fragmentation of an adsorbed star-shaped C4 cluster into adsorbed CCC and a carbon adatom on ruthenium (10-15), star-C4: three bare carbon atoms around a fourth by r2SCAN+rVV10//rev-vdW-DF2 (remark: not checked against measurements) → reaction energy E_rxn, non-interacting separate adsorbates -1.22 eV
gas-phase dissociation CuCp(CO)⁻ → Cu(CO) + Cp⁻ by ωB97M-V//ωB97X-D3(BJ) (remark: not checked against measurements; the ion is at best metastable) → reaction energy for dissociation at 0 K 1.88 eV
amorphous Ga2O3, O atom (bonded to 3 Ga; 3.76 Å from the defect) at an O vacancy holding one H (charge -1; as H on metal; the missing O was bonded to 3 Ga; nearest metals Ga at 1.7 Å, Ga at 1.9 Å, Ga at 2.2 Å, Ga at 2.7 Å and Ga at 3.2 Å) by LAK on r2SCAN geometries (remark: such values missed their lab check; a learned potential made the glass; metals trap two of the electrons, and in HSE06 such forms are almost never as stable as charge +1) → C_Q (e²qQ/h) of ¹⁷O 5.77 MHz
monoclinic indium gallium zinc oxide (No. 10), Os substituting for Ga, Ga and Zn ordered in rows, charge +2, spin 1/2, about Cs symmetry, nucleus: O with 1 Ga at 1.93 Å, 2 Zn at 2.05 Å and 1 Os at 2.06 Å, 2.06 Å from the atom with the most spin by DFT-HSE06 → isotropic hyperfine interaction with the oxygen-17 nucleus 2.29 MHz, anisotropic part b of the ¹⁷O hyperfine interaction (A∥ = a_iso + 2b) -3.63 MHz, electric quadrupole interaction constant eQV_zz/h of O-17 -2.26 MHz, η 0.51, spin density integrated over the atom's Voronoi cell 0.021 electrons, p contribution to the site's PAW-sphere spin magnetisation 0.007 electrons